Calculated properties

Task: estimate the PBE0 result for the point defect Bi$_\text{Sb}$ in CsSnSb (space group P6$_3$mc) (substituted fraction x = 1/8).
Answer: calculated largest eigenvalue gap in the neighborhood of the Fermi level 0.926 eV and calculated energy of the lowest unoccupied state relative to the highest occupied state 0.926 eV

Q: What does r²SCAN give for a neutral Co vacancy in Sc2Co6B (space group Fm-3m) (36-atom cell)?
A: The density of electronic states g(E) within roughly 0.4 eV on either side of the Fermi level is 0.816 states/eV per atom and the highest spin moment of any atom is 1.198 μB.

Task: estimate the r²SCAN result for the (11-20) surface of Ti2Ru3Sb2 (space group R3m) (4.4 Å film).
Answer: average nearest-neighbor distance 2.435 Å, height difference between the highest and lowest nuclei in the film 2.683 Å and minimum atomic pair distance r$_{min}$ 2.281 Å

Q: What does rev-vdW-DF2 give for the (110) surface of HfZr3CN3 (space group P4mm) (11.4 Å film)?
A: The E$_{vac}$ − E$_F$ is 2.8 eV.

Q: What does HSE give for InAl$_3$N$_2$As$_2$(11-20) surface (space group P3m1) (5.5 Å thick) (remark: doubtful: it includes the strain energy of another functional's geometry)?
A: The surface energy is 0.6 J/m².

Task: estimate the r²SCAN result for an AuPt2Te3(0001) slab (space group P-3m1, trigonal) (slab thickness = 15.3 Å).
Answer: average nearest-neighbor distance 2.661 Å, height difference between the highest and lowest nuclei in the film 13.30 Å and minimum atomic pair distance r$_{min}$ 2.611 Å

Task: estimate the r²SCAN result for PbNbF6 (space group Fm-3m).
Answer: cell parameter a 8.874 Å

Task: estimate the MACE-MPA-0 (machine-learned potential) result for the point defect V$_\text{As}^{0}$ (3-fold site) in AlB$_3$P$_2$As$_2$ (space group P3m1) (pure-element reservoirs, 32-atom supercell).
Answer: formation energy 1.1 eV